Simulation summary

With r²SCAN, we obtain for a substitutional Zr impurity at the Ta site (Zr_Ta) in tetragonal Ru3WTa4 (I4/mmm) (sublattice concentration 1/16) a density of states within about 0.4 eV of the Fermi level of 0.765 states/eV per atom.

With r2SCAN+D3(BJ), we obtain for tetragonal SnGaAlMgAs4 (I-4) (remark: doubtful: it includes the strain energy of another functional's geometry) an energy of mixing from MgGa2SnAs4 and MgAl2SnAs4 in the I-42m structure of 0.978 meV/atom.